Simulation summary

MgCd7Te8 (space group F-43m) was studied in r2SCAN+rVV10 and r2SCAN (remark: signs depend on the cell's orientation), where its piezo constant e14 equals 0.10 C/m2.
Within HSE06+SOC, Zr2TiPd4Sb4 (space group I-42m, No. 121) is found to have an undoped electrical conductivity over relaxation time at 600 K of 0.0037 ×10¹⁸ per Ω m s and an undoped electrical conductivity over relaxation time at 900 K of 0.093 ×10¹⁸ per Ω m s.
Within r2SCAN meta-GGA, La3ScO6 (space group Cmc21, No. 36) (at a temperature of 600 K) is found to have a frequency at which the normalised accumulated lattice thermal conductivity for 100 nm crystallites reaches 50% of 53 cm-1 and a frequency at which the normalised accumulated lattice thermal conductivity for 100 nm crystallites reaches 90% of 268 cm-1.
wurtzite-derived beta-CuGaO2 was studied in r2SCAN meta-GGA (remark: signs depend on the cell's orientation), where its piezo constant e15 equals -0.24 C/m2, its piezo constant e24 equals 0.20 C/m2, its piezo constant e31 equals 1.37 C/m2, its piezo constant e32 equals 1.36 C/m2 and its piezo constant e33 equals 1.36 C/m2.
Within r2SCAN+rVV10, C5H8O5 (space group C2, No. 5) is found to have a theoretical band gap of 4.99 eV.
Within r2SCAN meta-GGA, Na2Ba2UO2S4 (space group P-1, No. 2) (at a temperature of 300 K) is found to have a frequency below which phonons contribute 50% of κL of 37 cm-1 and a frequency below which phonons contribute 90% of κL of 287 cm-1.
Electron carriers in Cu2Ga2Se3S (space group C2, No. 5) was studied in HSE06+SOC, where its absolute Seebeck coefficient S(T = 300 K) at doping level N = 1e+18 cm⁻³ equals -241 μV K⁻¹, its absolute Seebeck coefficient S(T = 300 K) at doping level N = 1e+19 cm⁻³ equals -87 μV K⁻¹ and its absolute Seebeck coefficient S(T = 300 K) at doping level N = 1e+20 cm⁻³ equals -24 μV K⁻¹.
Electrons in WSeS (space group P-6m2) was studied in HSE06+SOC, where its absolute Seebeck coefficient S(T = 300 K) at doping level N = 1e+18 cm⁻³ equals -494 μV K⁻¹, its absolute Seebeck coefficient S(T = 300 K) at doping level N = 1e+19 cm⁻³ equals -296 μV K⁻¹, its absolute Seebeck coefficient S(T = 300 K) at doping level N = 1e+20 cm⁻³ equals -106 μV K⁻¹ and its absolute Seebeck coefficient S(T = 300 K) at doping level N = 1e+21 cm⁻³ equals -35 μV K⁻¹.
Within r2SCAN meta-GGA, Ga5P3Te2S (space group Pmm2, No. 25) (at a temperature of 600 K) is found to have a frequency at which the normalised accumulated lattice thermal conductivity for 100 nm crystallites reaches 50% of 59 cm-1 and a frequency at which the normalised accumulated lattice thermal conductivity for 100 nm crystallites reaches 90% of 124 cm-1.
Within r2SCAN meta-GGA, P2Te2O9 (space group Cc, No. 9) is found to have a static dielectric constant ε0 of 15.1.
YH2Br (space group P-3m1) (at 600 K) was studied in r2SCAN+rVV10, where its lattice thermal conductivity (kL) equals 4.1 W/mK, its isotopically pure lattice thermal conductivity equals 4.1 W/mK, its lattice thermal conductivity κL for 100 nm grains equals 3.3 W/mK, its phononic thermal diffusivity equals 1.9 mm²/s, its isochoric heat capacity Cv equals 2.15 MJ/(m³ K) and its specific-heat-weighted anharmonic phonon linewidth in percent of frequency equals 4.2.
Cu2ZnGeSe2S2 (space group Fmm2, No. 42) was studied in r2SCAN+SOC (remark: The undoped crystal's own electrons and holes change the coefficient by 10 μV/K or more up to 10¹⁸ per cm³ at 600 K and up to 10¹⁹ at 900 K, and the second set's often at heavier doping and lower temperature too. Those values, of which some even have their sign reversed, hang on the gap, and on giving electrons and holes the same relaxation time. r2SCAN usually makes a gap too narrow. HSE06 gives these bands a gap of 1.13 eV), where its thermoelectric power of the undoped crystal parallel to the c axis at 300 K equals -485 μV K⁻¹, its thermoelectric power of the undoped crystal parallel to the c axis at 600 K equals -242 μV K⁻¹ and its thermoelectric power of the undoped crystal parallel to the c axis at 900 K equals -145 μV K⁻¹.